Computed values

A Zn atom (neighbours O at 1.91 and 1.93 Å; H at 1.64 Å; nearest metal Zn at 2.57 Å; 1.64 Å from the defect) at an O vacancy with one H 2.9 Å away (charge -1; as H on metal; the missing O was bonded to 4 Zn; the metals nearest to the vacant site are Zn at 1.1 Å, Zn at 1.6 Å, Zn at 2.2 Å, Zn at 3.2 Å and Zn at 3.3 Å) in amorphous In-Ga-Zn oxide (In:Ga:Zn = 1:1:4) was studied in LAK ΔSCF on r2SCAN geometries (remark: not checked against measurements; a learned potential made the glass; metals trap two of the electrons, and in HSE06 such forms are almost never as stable as charge +1; includes a lasting rearrangement of the glass; without the cell's charged background, about 0.2 eV higher per unit of positive charge), where its Zn 2p BE shift vs. mean Zn BE of the defect-free film equals 0.21 eV. A Zn atom (bonded to 2 O at 2.00 to 2.15 Å and 1 Al at 2.77 Å; 1.2 Å from the defect's centre; 0.6 Å into the amorphous InGaZn4O7 from the interface) at an O vacancy (charge 0; 0.1 Å into the amorphous Al2O3 from the interface) in a stack of amorphous InGaZn4O7 capped with amorphous Al2O3 was studied in PBEsol ΔSCF on HSE06 geometries (remark: atoms' shifts narrowly missed their lab check; one small model of the interface; includes a wider rearrangement of the stack), where its Zn 2p core-level shift (CLS) referenced to the same atom in the defect-free cell equals -0.09 eV, its initial-state Zn 2p binding energy shift relative to the same atom in the defect-free structure equals 0.87 eV and its ΔEB^final(Zn 2p), screening term only, vs. the same atom without the defect equals -0.96 eV. A Zn atom (with a share of the trapped electrons; neighbours O at 1.98 and 2.19 Å; H at 1.70 Å; nearest metal Ga at 2.51 Å; 1.42 Å from the defect) at an O vacancy with one H 2.1 Å away (charge -1; as H on metal; the missing O was bonded to 1 Ga and 2 Zn; the metals nearest to the vacant site are Zn at 1.4 Å, Ga at 1.6 Å, Zn at 2.8 Å, Zn at 3.4 Å and Zn at 3.6 Å) in a-InGaZnO4 was studied in LAK ΔSCF on r2SCAN geometries (remark: not checked against measurements; a learned potential made the glass; metals trap two of the electrons, and in HSE06 such forms are almost never as stable as charge +1; without the cell's charged background, about 0.2 eV higher per unit of positive charge), where its Zn 2p BE shift vs. mean Zn BE of the defect-free film equals -0.14 eV. A Zn atom (with a share of the trapped electrons; neighbours O at 2.01, 2.04 and 2.08 Å; nearest metal Zn at 2.66 Å; 1.73 Å from the defect) at an O vacancy (charge 0; the missing O was bonded to 1 Ga and 3 Zn; nearest metals Zn at 1.7 Å, Zn at 1.7 Å, Zn at 1.9 Å, Ga at 2.1 Å and Ga at 3.3 Å) in amorphous In-Ga-Zn oxide (In:Ga:Zn = 1:3:6) was studied in HSE06 ΔSCF on r2SCAN geometries (remark: not checked against measurements; a learned potential made the glass), where its Zn 2p BE shift vs. mean Zn BE of the defect-free film equals -0.11 eV. A Zn atom (neighbours O at 2.02, 2.05, 2.07, 2.11 and 2.42 Å; H at 1.85 Å; nearest metal Ga at 2.82 Å; 1.85 Å from the defect) at interstitial H (charge -1; as H on metal; nearest metals Zn at 1.9 Å, Ga at 2.0 Å, In at 2.1 Å, In at 3.1 Å and In at 3.1 Å) in amorphous InGaZnO_x (In/Ga/Zn molar ratio 10/1/1) was studied in LAK ΔSCF on r2SCAN geometries (remark: not checked against measurements; a learned potential made the glass; usually not the lowest form at this charge; without the cell's charged background, about 0.2 eV higher per unit of positive charge), where its Zn 2p BE shift vs. mean Zn BE of the defect-free film equals 0.37 eV. A Zn atom (neighbours O at 1.90, 1.94 and 2.01 Å; H at 1.80 Å; nearest metal Zn at 2.83 Å; 1.8 Å from the defect) at an O vacancy holding one H (charge +1; as H on metal; the missing O was bonded to 1 In and 3 Zn; nearest metals In at 2.0 Å, Zn at 2.1 Å, Zn at 2.3 Å, Zn at 3.1 Å and Zn at 3.2 Å) in indium zinc oxide (amorphous, 1 In per 5 Zn) was studied in LAK ΔSCF on r2SCAN geometries (remark: not checked against measurements; a learned potential made the glass; without the cell's charged background, about 0.2 eV higher per unit of positive charge), where its Zn 2p BE shift vs. mean Zn BE of the defect-free film equals 0.44 eV. Within HSE06 ΔSCF on r2SCAN geometries, a Zn atom (neighbours O at 1.98, 2.01, 2.06, 2.08 and 2.16 Å; nearest metal Zn at 2.99 Å) in amorphous InGaZnO_x (In/Ga/Zn molar ratio 1/2/1) (quenched, defect-free, sample ID 5) (remark: not checked against measurements; a learned potential made the glass) is found to have a Zn 2p BE shift vs. mean Zn BE of the defect-free film of -0.46 eV. Within HSE06 ΔSCF on r2SCAN geometries, a Zn atom (neighbours O at 1.97, 2.00 and 2.02 Å; H at 1.69 Å; nearest metal Zn at 2.91 Å; 1.69 Å from the defect) at an O vacancy holding one H (charge -1; as H on metal; the missing O was bonded to 2 Ga and 2 Zn; nearest metals Ga at 1.8 Å, Zn at 2.1 Å, Zn at 2.1 Å, Ga at 2.4 Å and Ga at 3.3 Å) in amorphous Ga-Zn oxide (Ga:Zn = 2:1) (remark: not checked against measurements; a learned potential made the glass; metals trap two of the electrons; includes a lasting rearrangement of the glass; without the cell's charged background, about 0.2 eV higher per unit of positive charge) is found to have a Zn 2p BE shift vs. mean Zn BE of the defect-free film of 0.47 eV. A Zn atom (with a share of the trapped electrons; neighbours O at 1.94, 2.08 and 2.11 Å; nearest metal Zn at 2.45 Å; 2.38 Å from the defect) at interstitial H (charge -1; as a hydroxyl; nearest metals Zn at 2.4 Å, Zn at 2.4 Å, Zn at 2.7 Å, Zn at 2.8 Å and Zn at 2.9 Å) in indium zinc oxide (amorphous, 1 In per 3 Zn) was studied in r2SCAN ΔSCF (remark: not checked against measurements; a learned potential made the glass; it may ionize in a larger cell; metals trap two of the electrons, and in HSE06 such forms are almost never as stable as charge +1; includes a lasting rearrangement of the glass; without the cell's charged background, about 0.2 eV higher per unit of positive charge), where its Zn 2p BE shift vs. mean Zn BE of the defect-free film equals -0.13 eV. A Zn atom (with a share of the trapped electrons; neighbours O at 1.94, 2.07 and 2.16 Å; nearest metal Zn at 2.45 Å; 4.13 Å from the defect) at interstitial H (charge -1; as a hydroxyl; nearest metals Zn at 2.5 Å, Zn at 2.6 Å, Zn at 2.7 Å, Zn at 2.8 Å and Zn at 2.9 Å) in gallium zinc oxide (amorphous, 1 Ga per 5 Zn) was studied in HSE06 ΔSCF on r2SCAN geometries (remark: not checked against measurements; a learned potential made the glass; metals trap two of the electrons, and in HSE06 such forms are almost never as stable as charge +1; includes a lasting rearrangement of the glass; without the cell's charged background, about 0.2 eV higher per unit of positive charge), where its Zn 2p BE shift vs. mean Zn BE of the defect-free film equals 0.05 eV. Within PBEsol ΔSCF on r2SCAN geometries, N on S's site in zinc-blende ZnS (space group F-43m) (charge -1, atom: Zn with 1 N at 1.95 Å and 3 S at 2.42 Å, 2.0 Å from the defect) (remark: such values missed their lab check, which had only other elements) is found to have a Zn 2p core-level binding energy shift from the defect-free crystal of -0.82 eV. Within LAK ΔSCF on r2SCAN geometries, a Zn atom (with a share of the trapped electrons; neighbours O at 1.88 and 1.95 Å; nearest metal Zn at 2.44 Å; 2.88 Å from the defect) at an O vacancy holding one H (charge -1; as H on metal; the missing O was bonded to 4 Zn; nearest metals Zn at 1.8 Å, Zn at 1.8 Å, Zn at 2.0 Å, Zn at 2.1 Å and Zn at 2.9 Å) in indium zinc oxide (amorphous, 1 In per 2 Zn) (remark: not checked against measurements; a learned potential made the glass; it may ionize in a larger cell; metals trap two of the electrons, and in HSE06 such forms are almost never as stable as charge +1; without the cell's charged background, about 0.2 eV higher per unit of positive charge) is found to have a Zn 2p BE shift vs. mean Zn BE of the defect-free film of 0.06 eV. Within LAK ΔSCF on r2SCAN geometries, a Zn atom (with a share of the trapped electrons; neighbours O at 1.86 and 2.18 Å; nearest metal Ga at 2.42 Å; 2.61 Å from the defect) at interstitial H (charge -1; as a hydroxyl; nearest metals Ga at 2.5 Å, Zn at 2.6 Å, Zn at 2.7 Å, Zn at 2.8 Å and Ga at 2.8 Å) in amorphous Ga-Zn oxide (Ga:Zn = 1:2) (remark: not checked against measurements; a learned potential made the glass; metals trap two of the electrons, and in HSE06 such forms are almost never as stable as charge +1; without the cell's charged background, about 0.2 eV higher per unit of positive charge) is found to have a Zn 2p BE shift vs. mean Zn BE of the defect-free film of 0.55 eV. Within r2SCAN ΔSCF, a Zn atom (neighbours O at 1.94, 2.06 and 2.13 Å; H at 1.61 Å; nearest metal Zn at 2.83 Å; 1.61 Å from the defect) at an O vacancy with one H 2.1 Å away (charge -1; as H on metal; the missing O was bonded to 2 Ga and 1 Zn; the metals nearest to the vacant site are Ga at 1.6 Å, Zn at 1.9 Å, Ga at 1.9 Å, Ga at 2.7 Å and Zn at 3.4 Å) in amorphous In-Ga-Zn oxide (In:Ga:Zn = 2:1:1) (remark: not checked against measurements; a learned potential made the glass; it may ionize in a larger cell; metals trap two of the electrons, and in HSE06 such forms are almost never as stable as charge +1; without the cell's charged background, about 0.2 eV higher per unit of positive charge) is found to have a Zn 2p BE shift vs. mean Zn BE of the defect-free film of 0.42 eV. A Zn atom (neighbours O at 1.96, 1.98, 2.14 and 2.37 Å; H at 1.61 Å; nearest metal Ga at 2.65 Å; 1.61 Å from the defect) at an O vacancy holding one H (charge -1; as H on metal; the missing O was bonded to 2 In, 1 Ga and 1 Zn; nearest metals In at 1.8 Å, In at 2.2 Å, Ga at 2.4 Å, Zn at 2.8 Å and Zn at 3.4 Å) in amorphous InGaZnO_x (In/Ga/Zn molar ratio 2/1/3) was studied in r2SCAN ΔSCF (remark: not checked against measurements; a learned potential made the glass; it may ionize in a larger cell; metals trap two of the electrons, and in HSE06 such forms are almost never as stable as charge +1; includes a lasting rearrangement of the glass; without the cell's charged background, about 0.2 eV higher per unit of positive charge), where its Zn 2p BE shift vs. mean Zn BE of the defect-free film equals 0.11 eV. Within r2SCAN ΔSCF, a Zn atom (neighbours O at 1.89, 1.96, 2.00 and 2.11 Å; nearest metal Zn at 3.19 Å; 2.59 Å from the defect) at interstitial H (charge +1; as a hydroxyl; nearest metals Zn at 2.4 Å, Zn at 2.6 Å, Ga at 2.6 Å, In at 2.8 Å and Ga at 2.8 Å) in amorphous In-Ga-Zn oxide (In:Ga:Zn = 1:1:2) (remark: not checked against measurements; a learned potential made the glass; without the cell's charged background, about 0.2 eV higher per unit of positive charge) is found to have a Zn 2p BE shift vs. mean Zn BE of the defect-free film of 0.09 eV. Within LAK ΔSCF on r2SCAN geometries, a Zn atom (neighbours O at 1.91, 2.01, 2.07 and 2.08 Å; nearest metal Ga at 3.08 Å; 2.51 Å from the defect) at interstitial H (charge +1; as a hydroxyl; nearest metals Zn at 2.5 Å, Zn at 2.5 Å, In at 2.6 Å, In at 2.7 Å and In at 2.8 Å) in amorphous In-Ga-Zn oxide (In:Ga:Zn = 1:3:2) (remark: not checked against measurements; a learned potential made the glass; without the cell's charged background, about 0.2 eV higher per unit of positive charge) is found to have a Zn 2p BE shift vs. mean Zn BE of the defect-free film of 0.51 eV.